First-principles data

## gas-phase reaction Sr(C5Me5)2 + HF → Sr(C5Me5)F + C5Me5H
ωB97M-V//PBE0-D3(BJ) results
remark: not checked against measurements; the saddle lies below the separated products; the reactants first form a complex; the barrier from the reactants' complex may be much higher
GTS − ΣG(separated reactants) at 298 K and 1 bar, one step: -7 kJ/mol
GTS − ΣG(separated reactants) at 500 K and 1 bar, one step: 24 kJ/mol